Simulation summary

CSi3 (space group No. 164) was studied in HSE06 (remark: without LO-TO splitting), where its highest-frequency Γ mode without LO–TO splitting equals 781 cm^-1.

the Nb-Au compound NbAu3 (space group No. 129) (on the lattice of VAu3) was studied in PBEsol, where its electronic DOS in a window of about ±0.2 eV centered on the Fermi energy equals 0.794 states/eV per atom.

Within r²SCAN, strontium aluminum oxide (Sr2Al2O5) (space group No. 12) is found to have a mean atomic volume of 12.7 Å^3/atom.

Within r²SCAN+SOC, the V-Zn-Al-Ga compound V3Zn6Al2Ga (space group No. 12) is found to have a heat of formation of -0.19 eV per atom.

Within PBEsol, the Cu-Ir-Ag compound Cu2IrAg (space group No. 47) is found to have a heat of formation of 0.21 eV per atom.

niobium ruthenium aluminum carbide (Nb6RuAlC4) (space group No. 187) was studied in PBEsol, where its second-order elastic constant C33 equals 402.1 GPa, its second-order elastic constant C44 equals 55.21 GPa, its VRH Poisson's ratio equals 0.321, its polycrystalline longitudinal elastic wave velocity vl equals 6.814 km s⁻¹, its polycrystalline transverse sound velocity equals 3.502 km s⁻¹ and its θD from elastic constants equals 496.7 K.

Within PBEsol, Al5NP3As (space group No. 44) is found to have a me* of 0.27 mₑ.

barium strontium fluoride (BaSrF4) (space group No. 129) (2 + 2 superlattice) was studied in r²SCAN, where its heat of formation equals -4.22 eV per atom.

CdSnGeZnSe4 (space group Pm) was studied in r²SCAN, where its first-shell ⟨d⟩ at the Se site equals 2.662 Å.

vanadium molybdenum niobium carbide (VMo2NbC4) (space group No. 65) was studied in r²SCAN, where its heat of formation equals -0.26 eV per atom.

Within BEEF-vdW, Cu2MgSiO4 (space group No. 12) (remark: doubtful) is found to have a harmonic average of the effective mass of holes over crystal directions of 3.081 mₑ.

Within MACE-MPA-0 (machine-learned potential), Mn4HgSeTe4 (space group No. 82) (remark: not the ground state) is found to have a Voigt–Reuss–Hill shear modulus of 13.41 GPa, a modulus of elasticity (Hill average) of 36.25 GPa, a second-order elastic constant C11 of 56.23 GPa, a second-order elastic constant C12 of 30.93 GPa, a second-order elastic constant C13 of 35.18 GPa and a second-order elastic constant C33 of 51.21 GPa.